Compound, Case, Method, CQ(⁹¹Zr) [MHz], Voronoi atomic spin population ρ [electrons]
baddeleyite (ZrO₂), "germanium–silicon defect pair (Ge_Zr–Si_Zr), charge +1, spin 1/2, about C1 symmetry, nucleus: Zr with 7 O at 2.04 to 2.29 Å, 2.19 Å from the atom with the most spin", DD-PBE0 on HSE06 geometries, -30.0, -0.003